Calculated properties

## S_1 on Al(111)
transition-state theory on PBEsol with r2SCAN+rVV10's prefactor results
remark: the same calculation in r2SCAN+rVV10 missed its lab check on barriers
rate constant k_hop(25 °C) per path, easiest direction: 42000 s⁻¹
rate constant k_hop(100 °C) per path, easiest direction: 1.8e+06 s⁻¹
rate constant k_hop(250 °C) per path, easiest direction: 1.3e+08 s⁻¹
rate constant k_hop(400 °C) per path, easiest direction: 1.3e+09 s⁻¹

## isolated Ag adatom on W(110) under 1.5% biaxial compressive strain
transition-state theory on r2SCAN+rVV10 results
remark: not checked against measurements
rate constant k_hop(25 °C) per path, easiest direction: 1.6e+08 s⁻¹
rate constant k_hop(100 °C) per path, easiest direction: 8.5e+08 s⁻¹
rate constant k_hop(250 °C) per path, easiest direction: 5.6e+09 s⁻¹
rate constant k_hop(400 °C) per path, easiest direction: 1.6e+10 s⁻¹

## single Mn adatom on monolayer WSe2 under 1.5% of biaxial tension
transition-state theory on r2SCAN+rVV10 results
remark: this method missed its lab check on barriers; only a scale, as the barrier is under 3 kT
rate constant k_hop(400 °C) per path, easiest direction: 3.3e+11 s⁻¹

## Zn_1 on Rh(111)
transition-state theory on RPBE with PBEsol's prefactor results
remark: the same calculation in r2SCAN+rVV10 missed its lab check on barriers
rate constant k_hop(25 °C) per path, easiest direction: 7.3e+10 s⁻¹